r2SCAN meta-GGA predicts that Gd5Ba2Sb3Te4 (No. 139) has a mass per unit volume of 6.76 g cm⁻³, a decomposition energy ΔE_d (compound minus competing phases) of 99 meV atom⁻¹, a cohesive energy of the solid of 4.49 eV/atom and a total DOS at the Fermi energy of 0.37 per eV per atom.
r2SCAN meta-GGA gives PtSc2ThSrGeN (No. 129) a mass per unit volume of 7.58 g cm⁻³, a decomposition energy ΔE_d (compound minus competing phases) of 16 meV atom⁻¹, a cohesive energy of the solid of 5.61 eV/atom and a total DOS at the Fermi energy of 0.37 per eV per atom.
r2SCAN meta-GGA gives TbY2Ni6B6C3 (I4/mmm) a mass per unit volume of 6.78 g cm⁻³, a decomposition energy ΔE_d (compound minus competing phases) of 0 meV atom⁻¹ and a total DOS at the Fermi energy of 0.53 per eV per atom.
r2SCAN meta-GGA predicts that Zr3Gd2Pb3O12 (No. 229) has a mass per unit volume of 7.90 g cm⁻³ and a cohesive energy of the solid of 6.18 eV/atom.
r2SCAN meta-GGA predicts that MgRuRhIrGeSi (Pnma) has a mass per unit volume of 10.05 g cm⁻³, a decomposition energy ΔE_d (compound minus competing phases) of 79 meV atom⁻¹, a cohesive energy of the solid of 5.37 eV/atom and a total DOS at the Fermi energy of 0.40 per eV per atom.
r2SCAN+rVV10 gives In2SrGeN4 (No. 121) a mass per unit volume of 6.38 g cm⁻³, a decomposition energy ΔE_d (compound minus competing phases) of 60 meV atom⁻¹ and a cohesive energy of the solid of 4.23 eV/atom.
DFT (PBEsol) gives ReNaO3 (No. 221) a mass per unit volume of 7.56 g cm⁻³, a decomposition energy ΔE_d (compound minus competing phases) of -27 meV atom⁻¹ and a total DOS at the Fermi energy of 0.30 per eV per atom.
r2SCAN meta-GGA predicts that Pr2MgPdO6 (P21/c) has a mass per unit volume of 6.94 g cm⁻³ and a decomposition energy ΔE_d (compound minus competing phases) of -70 meV atom⁻¹.
DFT (PBEsol) predicts that BiCs3S4 (No. 62) has a mass per unit volume of 4.42 g cm⁻³ and a decomposition energy ΔE_d (compound minus competing phases) of 39 meV atom⁻¹.
r2SCAN meta-GGA predicts that Hf2CeON3 (No. 62) has a mass per unit volume of 10.08 g cm⁻³, a decomposition energy ΔE_d (compound minus competing phases) of 74 meV atom⁻¹ and a cohesive energy of the solid of 7.12 eV/atom.
r2SCAN meta-GGA predicts that Hf18Ba17N36 (No. 99) has a mass per unit volume of 7.80 g cm⁻³, a decomposition energy ΔE_d (compound minus competing phases) of 47 meV atom⁻¹, a cohesive energy of the solid of 6.05 eV/atom and a total DOS at the Fermi energy of 0.25 per eV per atom.
r2SCAN meta-GGA predicts that δ-Ni2Si has a mass per unit volume of 7.56 g cm⁻³, a decomposition energy ΔE_d (compound minus competing phases) of -44 meV atom⁻¹, a cohesive energy of the solid of 5.19 eV/atom and a total DOS at the Fermi energy of 0.47 per eV per atom. In the lab, it shows a density of 7.23 g/cm³ (orthorhombic).